Q: What does HSE06 give for HgCd2S2Te (space group P3m1) (on the lattice of HgZn2S2Te)?
A: The calculated minimum direct band gap is 0.155 eV.